DFT results

With PBE+D3(BJ), we obtain for ordered Mo0.75W0.25S2 [Pmm2] a density of 5.823 g/cc, an average nearest-neighbor distance of 2.400 Å, an a of 3.150 Å, a unit cell dimension b of 12.08 Å, a lattice parameter c of 5.456 Å and a mean distance between the tungsten site and the 6 closest atoms of 2.403 Å.

With hybrid DFT (HSE06), we obtain for barium zirconium hafnium oxide (Ba3ZrHf2O9) [P4/mmm] a theoretical bandgap of 4.9 eV.

Calculations on Cd3HgSTe3 [Ima2] with DFT (LDA) yield an atomic volume of 30 Å^3/atom.

Calculations on ordered In0.25Ga0.75Se [P3m1] with DFT (LDA) yield an average electron effective mass of 0.07 mₑ.

With LAK, we obtain for intermetallic BaBi2 [P6/mmm] (same cell size and shape as BaSb2) (remark: doubtful) an average Fermi velocity of 5.547 10⁵ m/s.

Calculations on indium aluminum gallium phosphide (In3AlGa2P6) [P31m] (+2% (0001) biaxial strain) with GW (G₀W₀@PBE) yield a theoretical E_g (direct) of 1.516 eV.

Calculations on CdHgS2 [Cm] (+0.5% uniaxial strain along [100]) with Stillinger-Weber (force field) yield an atomic volume of 25 Å^3/atom.

With GW (G₀W₀@PBE), we obtain for cubic barium titanium oxide [Pm-3m] (same cell size and shape as PbTiO3) a theoretical bandgap of 3.1 eV. When unstrained BaTiO3 (Pm-3m) is measured, the band gap is 3.41 eV (thermal gap from high-temperature equilibrium conductivity (above 600 C), conductivity minimum vs PO2).

Calculations on zirconium silver germanide (ZrAgGe) [I4/mmm] with DFT (PBE) (remark: doubtful: it includes the strain energy of another functional's geometry) yield a heat of formation of -0.5 eV atom⁻¹.

Calculations on AlBPSb [R3m] (same cell size and shape as GaBPSb) with DFT (PBE) yield a lowest optical-branch frequency at the BZ center (negative for an imaginary mode) of 97.50 cm-1.

Calculations on ordered Sn0.5Ge0.5O2 [P2/c] with GW (G₀W₀@PBE) yield a theoretical E_g (direct) of 3.373 eV.

Calculations on ordered AlAs0.5Sb0.5 [P3m1] with DFT (PBEsol) yield a heat of formation of -0.3 eV atom⁻¹.

Calculations on sodium iridium silicide (NaIrSi3) [I4mm] with DFT (LDA) yield an electronic density of states near the Fermi level (within about 0.2 eV) of 0.362 states/eV per atom.

Calculations on lonsdaleite (carbon) (under 6 GPa) with GW (G₀W₀@PBEsol) yield a theoretical E_g (direct) of 6.666 eV. Experiment gives C (diamond, Fd-3m) at ambient pressure a smallest direct gap of 7.3 eV.

Calculations on Sn3Pb3Si2 [Pmm2] with PET-OMat-S (machine-learned potential) yield an atomic volume of 34 Å^3/atom.

With PBE+D3(BJ), we obtain for Al4TeSe2S [P3m1] ((0001) in-plane biaxial strain of +1.5%, no out-of-plane cell relaxation) a lowest optical-branch frequency at the BZ center (negative for an imaginary mode) of 21.55 cm-1, a mean clamped-ion dielectric constant of 6.992 and a zero-frequency electronic refractive index (directional average) of 2.644.

Calculations on PtSi (platinum silicide) [Pm-3m] with PET-OMAD-S (machine-learned potential) yield a Debye temperature from elastic constants of 154.5 K.

With rev-vdW-DF2, we obtain for ordered MoSe0.5Te1.5 [Pm] an atomic volume of 24 Å^3/atom.

Calculations on Cu5CdO6 [Cm] with MACE-MPA-0 (machine-learned potential) (remark: without LO-TO splitting) yield a highest phonon wavenumber at q = 0 (without LO–TO splitting) of 545 cm-1.

With DFT (LDA), we obtain for L12-ordered PtFe3 a net magnetization of 2.0 Bohr magnetons per atom. Experiment gives it a saturation moment per atom of 2.2 μB (Cu3Au (L1_2) type, ordered, extrapolated to 0 K, magnetization).

Calculations on intermetallic MnFe2Ni9 [P-3m1] (+1.5% (0001) biaxial strain) with DFT (PBE) yield a net magnetization of 1.2 Bohr magnetons per atom.

Calculations on ordered SnSe0.75S1.25 [Cm] (+2.25% (001) biaxial strain) with PBE+D3(BJ) yield a distance from Sn to its farthest first-shell neighbor of 2.731 Å and a lattice strain perpendicular to the (001) planes of -2.479 %.

With DFT (PBEsol), we obtain for Li2GeWO6 [P4/m] a theoretical bandgap of 1.7 eV.

Calculations on titanium cobalt nickel silicide (TiCoNiSi6) [Imm2] with DFT (r2SCAN) (remark: doubtful: it includes the strain energy of another functional's geometry) yield a heat of formation of -0.3 eV atom⁻¹.

Calculations on HfWC2 [P4/mmm] with DFT (PBE) yield a theoretical bandgap of 0.0 eV.

Calculations on TiO2 (titania) [P42/nmc] (under 4 GPa) with DFT (PBE) yield a theoretical bandgap of 2.4 eV. As measured, TiO2 (phase not stated) at ambient pressure has a band gap of 3.2 eV.

With DFT (PBE), we obtain for ZrO2 [P42/nmc] (at 7.5 GPa) an average electron effective mass of 0.78 mₑ.

Calculations on titanium tantalum aluminum carbide (TiTa5Al2C4) [P3m1] (-1.6% axial strain in the [11-20] direction) with PET-MAD-S 1.6 (machine-learned potential) yield an atomic volume of 13 Å^3/atom.

With rSCAN, we obtain for barium titanium molybdenum oxide (Ba2TiMoO6) [Fm-3m] an electronic density of states near the Fermi level (within about 0.2 eV) of 0.361 states/eV per atom.

With GW (G₀W₀@PBE), we obtain for ordered AlP0.75As0.25 [Amm2] (+1.2% axial strain in the [010] direction) a theoretical E_g (direct) of 2.099 eV.

Calculations on calcium gallium nitride (CaGaN) [P4/nmm] (+1.6% (001) biaxial strain) with DFT (PBE) yield an electronic density of states near the Fermi level (within about 0.2 eV) of 0.147 states/eV per atom.

With GW (G₀W₀@PBE), we obtain for SnSiC2 [P-4m2] (+0.8% biaxial strain in the (001) plane) a theoretical E_g (direct) of 2.565 eV.